Task: estimate the DD-PBE0 result for amorphous InGaZnO$_{4}$ with one O atom replaced by N (on a host O site, original nearest neighbours Ga (1.85 Å), Ga (1.86 Å) and Zn (2.11 Å)) (remark: a learned potential made the glass; not checked against measurements, and a related check on crystals missed; one site in one model; includes a lasting rearrangement of the glass).
Answer: (1-/1+) transition level below the conduction band 1.15 eV and (1-/1+) transition level above the valence band 2.18 eV